- Ti6CSb2 [P-62m]: SevenNet-l3i5 (machine-learned potential) arithmetic mean of the Voigt and Reuss shear moduli 51.88 GPa, aggregate Young's modulus Y (VRH) 138.6 GPa, stiffness matrix element C11 206.3 GPa, stiffness matrix element C12 132.5 GPa, stiffness matrix element C13 108.8 GPa, stiffness matrix element C33 166.9 GPa
- CsScCdBr6 [P312]: MACE-MPA-0 (machine-learned potential) arithmetic mean of the Voigt and Reuss shear moduli 5.21 GPa, aggregate Young's modulus Y (VRH) 13.61 GPa, stiffness matrix element C11 23.45 GPa, stiffness matrix element C12 9.93 GPa, stiffness matrix element C13 7.40 GPa, stiffness matrix element C33 14.00 GPa
- RbBaSb [F-43m]: PET-OMAD-S (machine-learned potential) arithmetic mean of the Voigt and Reuss shear moduli 6.04 GPa, aggregate Young's modulus Y (VRH) 16.48 GPa, stiffness matrix element C11 31.85 GPa, stiffness matrix element C12 14.45 GPa, stiffness matrix element C44 4.71 GPa, ν_H 0.364
- VNi2Ga [Fm-3m]: PET-OMAD-S (machine-learned potential) arithmetic mean of the Voigt and Reuss shear moduli 34.93 GPa, aggregate Young's modulus Y (VRH) 98.81 GPa, stiffness matrix element C11 194.8 GPa, stiffness matrix element C12 190.8 GPa, stiffness matrix element C44 107.0 GPa, ν_H 0.414
- Pt2Zn4AlSi [P-6m2]: SevenNet-l3i5 (machine-learned potential) arithmetic mean of the Voigt and Reuss shear moduli 19.75 GPa, aggregate Young's modulus Y (VRH) 56.41 GPa, stiffness matrix element C11 173.9 GPa, stiffness matrix element C12 140.8 GPa, stiffness matrix element C13 96.86 GPa, stiffness matrix element C33 167.9 GPa
- CdHg2ZnTe4 [Cm]: Stillinger-Weber (force field) arithmetic mean of the Voigt and Reuss shear moduli 17.14 GPa, aggregate Young's modulus Y (VRH) 45.61 GPa, ν_H 0.331, longitudinal sound velocity v_l (polycrystalline) 3.115 km/s, transverse wave speed c_T in a polycrystalline solid 1.566 km/s, Debye temperature Θ_D from the average sound velocity 164.1 K
- Cu2SiSe2Te [Imm2]: PET-MAD-S 1.6 (machine-learned potential) arithmetic mean of the Voigt and Reuss shear moduli 27.43 GPa, aggregate Young's modulus Y (VRH) 71.98 GPa, ν_H 0.312, longitudinal sound velocity v_l (polycrystalline) 4.301 km/s, transverse wave speed c_T in a polycrystalline solid 2.247 km/s, Debye temperature Θ_D from the average sound velocity 265.3 K
- NaCa2SbO [P4/mmm]: PET-OMAD-S+D3(BJ) (machine-learned potential) arithmetic mean of the Voigt and Reuss shear moduli 49.05 GPa, aggregate Young's modulus Y (VRH) 115.8 GPa, stiffness matrix element C11 125.2 GPa, stiffness matrix element C12 36.71 GPa, stiffness matrix element C13 26.24 GPa, stiffness matrix element C33 116.7 GPa
- BaSr2CdTe4 [P2/m]: MACE-MPA-0 (machine-learned potential) arithmetic mean of the Voigt and Reuss shear moduli 7.95 GPa, aggregate Young's modulus Y (VRH) 22.07 GPa, ν_H 0.388, longitudinal sound velocity v_l (polycrystalline) 2.890 km/s, transverse wave speed c_T in a polycrystalline solid 1.237 km/s, Debye temperature Θ_D from the average sound velocity 124.5 K
- Cr8MgGa [P-1]: MACE-MPA-0 (machine-learned potential) arithmetic mean of the Voigt and Reuss shear moduli 85.31 GPa, aggregate Young's modulus Y (VRH) 214.7 GPa, highest Γ-point phonon frequency of the simulation cell 313.4 cm⁻¹, ΔH_mix relative to Cr4Mg (I4/m) and Cr4Ga (I4/m) -3.801 meV atom⁻¹, ν_H 0.258, longitudinal sound velocity v_l (polycrystalline) 6.262 km/s
- Cd2HgZnTe4 [Pmm2]: PET-OMAD-S (machine-learned potential) arithmetic mean of the Voigt and Reuss shear moduli 14.80 GPa, aggregate Young's modulus Y (VRH) 39.75 GPa, ν_H 0.343, longitudinal sound velocity v_l (polycrystalline) 3.118 km/s, transverse wave speed c_T in a polycrystalline solid 1.525 km/s, Debye temperature Θ_D from the average sound velocity 159.6 K
- Mg3Pd4In2 [P-3m1]: PET-MAD-S 1.6 (machine-learned potential) arithmetic mean of the Voigt and Reuss shear moduli 27.23 GPa, aggregate Young's modulus Y (VRH) 74.49 GPa, stiffness matrix element C11 165.5 GPa, stiffness matrix element C12 71.55 GPa, stiffness matrix element C13 52.46 GPa, stiffness matrix element C33 162.6 GPa
- La2Ti2O7 [C2/m]: r²SCAN arithmetic mean of the Voigt and Reuss shear moduli 26.26 GPa, aggregate Young's modulus Y (VRH) 71.96 GPa, ν_H 0.370, longitudinal sound velocity v_l (polycrystalline) 5.358 km/s, transverse wave speed c_T in a polycrystalline solid 2.432 km/s
- AgCu2AsSe4 [I-42m]: PET-MAD-S 1.6 (machine-learned potential) arithmetic mean of the Voigt and Reuss shear moduli 17.78 GPa, aggregate Young's modulus Y (VRH) 48.59 GPa, stiffness matrix element C11 76.83 GPa, stiffness matrix element C12 56.66 GPa, stiffness matrix element C13 52.27 GPa, stiffness matrix element C33 70.42 GPa
- LuScCCl2 [P2/m]: SevenNet-l3i5+D3(BJ) (machine-learned potential) arithmetic mean of the Voigt and Reuss shear moduli 20.99 GPa, aggregate Young's modulus Y (VRH) 53.10 GPa, highest Γ-point phonon frequency of the simulation cell 603.4 cm⁻¹, ΔH_mix relative to Lu2CCl2 (R-3m) and Sc2CCl2 (R-3m) 4.383 meV atom⁻¹, ν_H 0.265
- Sr2Ir2GaSn [P4mm]: PET-OMAD-S (machine-learned potential) arithmetic mean of the Voigt and Reuss shear moduli 36.20 GPa, aggregate Young's modulus Y (VRH) 86.79 GPa, stiffness matrix element C11 126.2 GPa, stiffness matrix element C12 29.85 GPa, stiffness matrix element C13 23.62 GPa, stiffness matrix element C33 57.39 GPa